{"compound": "EuSnS2", "space_group": "Pmc21", "method": "r²SCAN+rVV10", "E_form [eV atom⁻¹]": -1.47}
{"compound": "RbTaO2(SeO4)", "space_group": "P21/m", "method": "r²SCAN", "E_form [eV atom⁻¹]": -1.89}
{"compound": "AgI (silver iodide)", "space_group": "R3m", "measured": "AgI (phase not stated): formation enthalpy = -62.38 kJ/mol (298 K)", "method": "r²SCAN+D4", "E_form [eV atom⁻¹]": -0.19}
{"compound": "NbTe3Br6", "space_group": "P-1", "method": "r²SCAN+rVV10", "E_form [eV atom⁻¹]": -0.62}
{"compound": "KSnSb", "space_group": "P63mc", "method": "HSEsol", "E_form [eV atom⁻¹]": -0.37}
{"compound": "Mn3Al2O8", "space_group": "P-1", "method": "r²SCAN", "E_form [eV atom⁻¹]": -2.49}
{"compound": "PtAuZn2", "space_group": "I4/mmm", "method": "GGA-PBE", "E_form [eV atom⁻¹]": -0.36}
{"compound": "KPtBi", "space_group": "Pnma", "system": "no spin", "method": "r²SCAN", "E_form [eV atom⁻¹]": -0.38}
{"compound": "MgCdB2O5", "space_group": "Pc", "method": "r²SCANh", "E_form [eV atom⁻¹]": -2.44}
{"compound": "bixbyite-type nickel(III) oxide", "measured": "Ni2O3 (phase not stated): formation enthalpy = -1.015 eV/atom", "method": "r²SCAN+U", "E_form [eV atom⁻¹]": -0.92}
{"compound": "TaMn4Ni", "space_group": "P4/mmm", "method": "r²SCAN", "E_form [eV atom⁻¹]": -0.11}
{"compound": "Na2LaGdTe4", "space_group": "Cccm", "method": "r²SCAN+rVV10", "E_form [eV atom⁻¹]": -1.57}
{"compound": "VMnCoGa", "space_group": "F-43m", "method": "GGA-PBE", "E_form [eV atom⁻¹]": -0.26}
{"compound": "SmThAs2S2", "space_group": "P4mm", "method": "GGA-PBE", "E_form [eV atom⁻¹]": -1.60}
{"compound": "CeNiC2", "space_group": "Amm2", "method": "GGA-PBE", "E_form [eV atom⁻¹]": -0.23}
{"compound": "UMgRu2", "space_group": "Fm-3m", "method": "GGA-PBE", "E_form [eV atom⁻¹]": -0.18}